DFT results

| Crystal | Space group | System | Method | Result |
|---|---|---|---|---|
| TaWN2 | Imm2, #44 | - | r2SCAN | resistivity at 300 K 25.7 μΩ cm |
| w-BN | P63mc | at 7.5 GPa | GFN1-xTB (tight binding) | mean electron effective mass 1.08 electron masses |